MoW<sub>3</sub>S<sub>7</sub>Te in P3m1, trigonal
functional: rev-vdW-DF2
volume: 18.8 Å³/atom

Mg<sub>4</sub>Pt<sub>2</sub>Ag in R-3m, rhombohedral
functional: r2SCAN
lattice constant a: 4.511 Å
lattice constant c: 21.36 Å
density: 7.876 g/cm³
mean distance to the nearest neighbour: 2.678 Å
shortest distance from Mg to its first shell of neighbours: 2.658 Å
longest distance from Mg to its first shell of neighbours: 3.433 Å

LuCu<sub>6</sub>Se<sub>8</sub> in Fm-3m, cubic
functional: r2SCAN
bulk modulus: 59 GPa

TiSnTaS<sub>6</sub> in R3, rhombohedral
functional: rVV10
lowest optical phonon at the zone centre (negative if imaginary): 53.40 cm⁻¹

InAl<sub>5</sub>PSb<sub>5</sub> in P3m1, trigonal
functional: SCAN
remark: doubtful: the gap is so narrow that the bands may be crossed or inverted
computed smallest direct gap: 0.058 eV

Pd<sub>2</sub>Se<sub>3</sub> in R-3m, rhombohedral
functional: r2SCAN+rVV10
volume: 19.6 Å³/atom

Hf<sub>4</sub>CP in I4<sub>1</sub>md, tetragonal
functional: MS0
computed band gap: 0.00 eV

CsRb2BiO4 in I-42m
functional: PBEsol
computed band gap: 1.74 eV

Ba<sub>2</sub>NiLi<sub>3</sub>Si<sub>2</sub> in P3m1, trigonal
functional: r2SCAN
formation energy: -0.29 eV/atom

LiScO2 in R-3m
functional: HSE06
mean electron effective mass: 0.58 m_e

C15 YNi<sub>2</sub>
functional: WC
density of states within about 0.2 eV of the Fermi level: 0.517 states/eV per atom

Sn2TiO4 in P42/mbc, +1.5% biaxial strain in the (001) plane
functional: PET-OMat-S (machine-learned potential)
volume: 16.4 Å³/atom

La<sub>2</sub>HfSn<sub>2</sub> in Immm, orthorhombic
functional: r2SCAN+D3(BJ)-ATM
density of states within about 0.2 eV of the Fermi level: 0.723 states/eV per atom

Zr2AuAl3 in R-3m
functional: WC
reflectance at 589 nm: 51.98 %
refractive index at 589 nm: 3.323
extinction coefficient at 589 nm: 2.999
refractive index at 193 nm: 1.157
extinction coefficient at 193 nm: 2.538

Ca5Pt2Sn in I4/mcm
functional: HSE06
density of states within about 0.4 eV of the Fermi level: 0.426 states/eV per atom

NaAgI6 in P-1
functional: LC-ωPBE
remark: doubtful: it relaxed to a cell whose proportions differ from the given one's by over 8%
volume: 48.3 Å³/atom